Relaxed structures from a DFT study of Cp adsorbed on Mo/Si-terminated tetragonal MoSi2(110)

They can include metastable forms and reference structures, such as a clean host or a free molecule. Learned potentials proposed many of the starting structures, and made any amorphous part.

A slab (C5H5Mo28Si56), relaxed in rev-vdW-DF2 with the first 42 atoms held:
94
Lattice="12.0174 0 0 -6.0044 10.4182 0 0 0 22.5" pbc="T T F"
Si 10.746 0.245 6
Mo 8.155 0.744 6
Si 5.564 1.243 6
Si 3.021 1.733 6
Mo 0.43 2.232 6
Si 9.857 2.732 6
Si 7.314 3.222 6
Mo 4.723 3.721 6
Si 2.132 4.22 6
Si -0.411 4.71 6
Mo -3.002 5.209 6
Si 6.424 5.708 6
Si 3.881 6.198 6
Mo 1.29 6.697 6
Si -1.301 7.197 6
Si -3.844 7.686 6
Mo 5.583 8.186 6
Si 2.992 8.685 6
Si 0.449 9.175 6
Mo -2.142 9.674 6
Si -4.733 10.173 6
Mo 0 0 8.274
Si 9.426 0.499 8.274
Si 6.884 0.989 8.274
Mo 4.293 1.488 8.274
Si 1.702 1.988 8.274
Si -0.841 2.477 8.274
Mo 8.585 2.977 8.274
Si 5.994 3.476 8.274
Si 3.451 3.966 8.274
Mo 0.86 4.465 8.274
Si -1.731 4.964 8.274
Si 7.744 5.454 8.274
Mo 5.153 5.953 8.274
Si 2.562 6.452 8.274
Si 0.019 6.942 8.274
Mo -2.572 7.441 8.274
Si 6.854 7.941 8.274
Si 4.312 8.431 8.274
Mo 1.721 8.93 8.274
Si -0.871 9.429 8.274
Si -3.413 9.919 8.274
Si 10.751 0.248 10.549
Mo 8.148 0.721 10.541
Si 5.56 1.248 10.547
Mo 0.432 2.225 10.509
Mo 4.724 3.72 10.503
Mo 9.011 5.212 10.502
Mo 5.57 8.187 10.531
Mo -2.131 9.664 10.533
Si 3.017 1.732 10.56
Si 9.862 2.74 10.556
Si 7.308 3.234 10.553
Si 2.133 4.209 10.558
Si -0.413 4.701 10.56
Si 6.424 5.707 10.56
Si 3.881 6.194 10.553
Mo 1.297 6.725 10.561
Si -1.304 7.189 10.552
Si -3.85 7.682 10.57
Si 2.98 8.691 10.602
Si 0.461 9.175 10.6
Si -4.724 10.171 10.57
Mo 12.013 0.002 12.693
Mo 4.295 1.484 12.691
Mo 8.579 2.985 12.684
Mo 0.865 4.457 12.699
Mo 5.137 5.951 12.7
Mo -2.559 7.419 12.703
Si 9.487 0.615 12.771
Si 6.861 1.114 12.774
Si 1.676 1.968 12.83
Si -0.802 2.479 12.843
Si 5.969 3.499 12.832
Si 3.477 3.917 12.826
Si -1.776 4.936 12.83
Si 7.753 5.455 12.81
Si 2.591 6.302 12.818
Si -0.062 6.805 12.811
Si 4.373 8.436 12.816
Si -0.931 9.447 12.821
Si 6.844 7.944 12.861
Si -3.398 9.899 12.875
Mo 1.756 9.103 13.266
C 1.526 7.95 15.331
C 2.818 8.549 15.311
C 0.557 8.994 15.312
C 2.649 9.965 15.281
C 1.25 10.241 15.283
H 9.452 0.282 15.357
H 6.794 0.805 15.359
H 1.317 6.888 15.407
H 3.764 8.017 15.387
H -0.52 8.861 15.389

A slab (C5H5Mo28Si56), relaxed in rev-vdW-DF2 with the first 42 atoms held:
94
Lattice="12.0174 0 0 -6.0044 10.4182 0 0 0 22.5" pbc="T T F"
Si 10.746 0.245 6
Mo 8.155 0.744 6
Si 5.564 1.243 6
Si 3.021 1.733 6
Mo 0.43 2.232 6
Si 9.857 2.732 6
Si 7.314 3.222 6
Mo 4.723 3.721 6
Si 2.132 4.22 6
Si -0.411 4.71 6
Mo -3.002 5.209 6
Si 6.424 5.708 6
Si 3.881 6.198 6
Mo 1.29 6.697 6
Si -1.301 7.197 6
Si -3.844 7.686 6
Mo 5.583 8.186 6
Si 2.992 8.685 6
Si 0.449 9.175 6
Mo -2.142 9.674 6
Si -4.733 10.173 6
Mo 0 0 8.274
Si 9.426 0.499 8.274
Si 6.884 0.989 8.274
Mo 4.293 1.488 8.274
Si 1.702 1.988 8.274
Si -0.841 2.477 8.274
Mo 8.585 2.977 8.274
Si 5.994 3.476 8.274
Si 3.451 3.966 8.274
Mo 0.86 4.465 8.274
Si -1.731 4.964 8.274
Si 7.744 5.454 8.274
Mo 5.153 5.953 8.274
Si 2.562 6.452 8.274
Si 0.019 6.942 8.274
Mo -2.572 7.441 8.274
Si 6.854 7.941 8.274
Si 4.312 8.431 8.274
Mo 1.721 8.93 8.274
Si -0.871 9.429 8.274
Si -3.413 9.919 8.274
Mo 8.147 0.745 10.523
Mo 0.422 2.229 10.512
Si 7.339 3.221 10.521
Si 2.108 4.221 10.53
Mo -2.992 5.219 10.508
Mo 1.294 6.699 10.518
Mo 5.583 8.169 10.529
Mo -2.143 9.68 10.514
Si 10.739 0.237 10.565
Si 5.561 1.242 10.593
Si 3.01 1.722 10.571
Si 9.866 2.729 10.562
Mo 4.722 3.733 10.566
Si -0.423 4.715 10.563
Si 6.448 5.718 10.565
Si 3.884 6.196 10.597
Si -1.293 7.208 10.562
Si -3.841 7.695 10.57
Si 2.991 8.684 10.576
Si 0.449 9.178 10.571
Si -4.734 10.169 10.569
Mo 8.604 2.993 12.693
Si 6.115 3.492 12.731
Mo 0.839 4.459 12.698
Mo -2.553 7.468 12.709
Mo 1.718 8.93 12.727
Mo 5.995 10.395 12.711
Si 9.405 0.517 12.818
Mo 4.266 1.503 12.753
Si 1.618 1.964 12.81
Si -0.831 2.457 12.837
Si 3.316 3.934 12.77
Si -1.743 4.991 12.839
Si 7.828 5.473 12.814
Mo 5.162 5.924 12.806
Si 2.52 6.455 12.837
Si 0.034 6.931 12.822
Si 6.836 7.959 12.834
Si 4.329 8.386 12.843
Si -0.889 9.472 12.822
Si -3.39 9.917 12.835
Si 6.909 0.998 12.879
C 5.318 4.226 14.545
C 4.092 3.339 14.572
H 4.257 2.245 14.825
H 6.245 3.856 15.035
C 4.852 5.545 15.063
C 3.085 4.057 15.388
H 5.555 6.243 15.524
C 3.545 5.325 15.646
H 2.114 3.648 15.665
H 2.995 6.09 16.194

A slab (C5H5Mo28Si56), relaxed in rev-vdW-DF2 with the first 42 atoms held:
94
Lattice="12.0174 0 0 -6.0044 10.4182 0 0 0 22.5" pbc="T T F"
Si 10.746 0.245 6
Mo 8.155 0.744 6
Si 5.564 1.243 6
Si 3.021 1.733 6
Mo 0.43 2.232 6
Si 9.857 2.732 6
Si 7.314 3.222 6
Mo 4.723 3.721 6
Si 2.132 4.22 6
Si -0.411 4.71 6
Mo -3.002 5.209 6
Si 6.424 5.708 6
Si 3.881 6.198 6
Mo 1.29 6.697 6
Si -1.301 7.197 6
Si -3.844 7.686 6
Mo 5.583 8.186 6
Si 2.992 8.685 6
Si 0.449 9.175 6
Mo -2.142 9.674 6
Si -4.733 10.173 6
Mo 0 0 8.274
Si 9.426 0.499 8.274
Si 6.884 0.989 8.274
Mo 4.293 1.488 8.274
Si 1.702 1.988 8.274
Si -0.841 2.477 8.274
Mo 8.585 2.977 8.274
Si 5.994 3.476 8.274
Si 3.451 3.966 8.274
Mo 0.86 4.465 8.274
Si -1.731 4.964 8.274
Si 7.744 5.454 8.274
Mo 5.153 5.953 8.274
Si 2.562 6.452 8.274
Si 0.019 6.942 8.274
Mo -2.572 7.441 8.274
Si 6.854 7.941 8.274
Si 4.312 8.431 8.274
Mo 1.721 8.93 8.274
Si -0.871 9.429 8.274
Si -3.413 9.919 8.274
Mo 8.152 0.752 10.502
Mo 0.427 2.235 10.533
Mo 4.72 3.701 10.491
Mo -3.003 5.211 10.507
Mo 1.293 6.702 10.507
Mo -2.137 9.677 10.499
Si 10.751 0.256 10.594
Si 5.57 1.24 10.554
Si 3.018 1.733 10.552
Si 9.858 2.74 10.556
Si 7.309 3.222 10.552
Si 2.138 4.226 10.553
Si -0.414 4.724 10.557
Si 6.427 5.69 10.565
Si 3.875 6.185 10.566
Si -1.294 7.197 10.553
Si -3.846 7.696 10.568
Si 2.998 8.695 10.569
Si 0.444 9.179 10.556
Si -4.735 10.184 10.596
Mo 5.587 8.206 10.658
Mo 4.285 1.464 12.688
Mo 8.587 2.976 12.699
Mo 0.864 4.499 12.697
Mo 5.13 5.821 12.684
Mo -2.561 7.453 12.686
Mo 1.718 8.956 12.687
Si 9.396 0.51 12.78
Si 6.895 0.994 12.814
Si 1.738 2.057 12.8
Si -0.852 2.567 12.808
Si 5.98 3.413 12.792
Si 3.448 3.929 12.796
Si -1.74 4.984 12.813
Si 7.763 5.41 12.824
Si 2.534 6.428 12.827
Si 0.029 6.973 12.806
Si -0.876 9.432 12.816
Si -3.385 9.914 12.78
Mo 0.038 0.213 12.928
Si 6.908 7.729 12.987
Si 4.189 8.257 12.983
C 6.418 8.39 14.765
C 4.887 8.687 14.764
C -4.961 9.745 14.949
C 4.8 10.181 14.956
H 9.877 0.261 15.246
H -3.914 9.863 15.238
C 0.061 0.298 15.261
H 6.714 7.655 15.535
H 4.335 8.112 15.529
H 0.255 1.293 15.656

A slab (C5H5Mo28Si56), relaxed in rev-vdW-DF2 with the first 42 atoms held:
94
Lattice="12.0174 0 0 -6.0044 10.4182 0 0 0 22.5" pbc="T T F"
Si 10.746 0.245 6
Mo 8.155 0.744 6
Si 5.564 1.243 6
Si 3.021 1.733 6
Mo 0.43 2.232 6
Si 9.857 2.732 6
Si 7.314 3.222 6
Mo 4.723 3.721 6
Si 2.132 4.22 6
Si -0.411 4.71 6
Mo -3.002 5.209 6
Si 6.424 5.708 6
Si 3.881 6.198 6
Mo 1.29 6.697 6
Si -1.301 7.197 6
Si -3.844 7.686 6
Mo 5.583 8.186 6
Si 2.992 8.685 6
Si 0.449 9.175 6
Mo -2.142 9.674 6
Si -4.733 10.173 6
Mo 0 0 8.274
Si 9.426 0.499 8.274
Si 6.884 0.989 8.274
Mo 4.293 1.488 8.274
Si 1.702 1.988 8.274
Si -0.841 2.477 8.274
Mo 8.585 2.977 8.274
Si 5.994 3.476 8.274
Si 3.451 3.966 8.274
Mo 0.86 4.465 8.274
Si -1.731 4.964 8.274
Si 7.744 5.454 8.274
Mo 5.153 5.953 8.274
Si 2.562 6.452 8.274
Si 0.019 6.942 8.274
Mo -2.572 7.441 8.274
Si 6.854 7.941 8.274
Si 4.312 8.431 8.274
Mo 1.721 8.93 8.274
Si -0.871 9.429 8.274
Si -3.413 9.919 8.274
Mo 8.161 0.746 10.521
Mo 0.433 2.232 10.516
Mo 4.718 3.723 10.514
Mo 9.015 5.199 10.532
Mo 1.293 6.698 10.507
Mo 5.584 8.188 10.517
Mo -2.139 9.678 10.509
Si 10.747 0.246 10.572
Si 5.566 1.248 10.561
Si 3.021 1.733 10.565
Si 9.858 2.725 10.581
Si 7.324 3.228 10.599
Si 2.135 4.221 10.569
Si -0.412 4.711 10.558
Si 6.427 5.707 10.59
Si 3.876 6.203 10.56
Si -1.301 7.199 10.56
Si -3.843 7.678 10.573
Si 2.995 8.684 10.563
Si 0.445 9.174 10.565
Si -4.728 10.171 10.567
Mo 0.008 -0.001 12.724
Mo 4.298 1.498 12.714
Mo 0.854 4.471 12.715
Mo 5.12 5.964 12.716
Mo -2.562 7.449 12.712
Mo 1.722 8.931 12.713
Si 9.405 0.477 12.822
Si 6.894 0.986 12.799
Si 1.674 1.998 12.822
Si -0.804 2.482 12.822
Mo 8.578 2.947 12.812
Si 5.973 3.503 12.816
Si 3.466 3.953 12.825
Si -1.745 4.983 12.781
Si 2.533 6.454 12.817
Si 0.041 6.945 12.806
Si 6.835 7.932 12.816
Si 4.328 8.439 12.816
Si -0.886 9.437 12.814
Si -3.381 9.92 12.811
Si 7.726 5.538 13.144
C 8.764 3.974 15.073
C 7.875 5.18 15.158
C 7.948 2.834 15.268
H -2.193 4.003 15.319
H 8.326 1.844 15.519
C 6.598 3.289 15.561
C 6.574 4.664 15.571
H 8.262 6.097 15.617
H 5.75 2.633 15.757
H 5.694 5.287 15.75
